First-principles data

Ge2Si3C3Sn2 in P3m1, Al dopant on a Ge site (4-fold site), 25% Al substitution by DFT (PBEsol) -> length of lattice vector a 3.557 angstrom, cell parameter along the c axis 15.17 angstrom, avg. dopant–NN distance (4 neighbors) 2.427 angstrom, lattice volume change on a per-atom basis 0.065 %